r2SCAN gives an interstitial C atom at the 48.9° asymmetric Σ51 grain boundary (1 -4 0)/(-10 -2 7) of bcc Mo (site ranked 37 of 123 from the most stable by a learned potential, 0.81 solute atoms per nm²) (remark: the solute changed the boundary's structure) a shortest C-Mo distance of 2.08 Å, a Bader charge of the C solute of -1.54 e and a Voronoi volume of the C solute of 10.2 Å³.